Computed values

r2SCAN predicts that La2PdGa4Al3 (space group P-4m2) has a plasma frequency of 3.35 eV, a rms Fermi velocity of 5.12 ×10⁵ m/s, a resistivity times mean free path of 24.5 ×10⁻¹⁶ Ω m², a lowest plasma frequency of 2.32 eV, a highest plasma frequency of 3.75 eV and a resistivity times mean free path along best axis of 20.1 ×10⁻¹⁶ Ω m².